{"formula": "As4 Pd6 Sr1", "sg": "P-6m2", "xc": "DFT (r2SCAN)", "electrons per atom (filled shells, Pd 4d)": 9.2, "band centre from the Fermi level (filled shells, Pd 4d) [eV]": -3.36, "electrons per atom (filled shells, As 4s)": 1.7, "band centre from the Fermi level (filled shells, As 4s) [eV]": -11.63, "electrons per atom (filled shells, As 4p)": 3.6, "band centre from the Fermi level (filled shells, As 4p) [eV]": -4.13}
{"formula": "As1 Ba2 Ga1 Sb1", "sg": "P2_1/m", "xc": "r2SCAN+rVV10", "states at the Fermi level per eV per atom of its element (As 4p)": 0.19}
{"formula": "As1 Ge1 P2 Sn2", "sg": "Fmm2", "xc": "DFT (r2SCAN)", "absorption of a small sphere in water (400 to 700 nm) [μm²/μm³]": 7.9, "absorption of a small sphere in water (700 to 1350 nm) [μm²/μm³]": 4.3}
{"formula": "Br6 Ca2 Pu1", "sg": "R-3", "xc": "r2SCAN+rVV10", "site moments (Pu) [μB]": 5.54}